DFT results

one-shot HSE06 on r2SCAN+rVV10 orbitals and geometries run on m-Hf0.5Zr0.5O2 (111) slab in vacuum (P21/c, 6 cation layers), Hf and Zr in alternate planes, bare, doped with 1 La for Hf and 1 interstitial H per 49 Å² cell, dopants in the outermost cation layer (remark: the same calculation in r2SCAN+rVV10 missed its lab check) finished: energy change on moving La from the middle of the film to the given site (negative if favorable) = -2.834 eV per La
r2SCAN+rVV10 run on a free-standing (110) film of 6 cation layers cut from rutile (P42/mnm) TiO2, 2×1 cell, bare, doped with 2 La for Ti and 1 O vacancy per 38 Å² cell, dopants in the outermost cation layer (remark: this method missed its lab check) finished: energy change on moving La from the middle of the film to the given site (negative if favorable) = -0.470 eV per La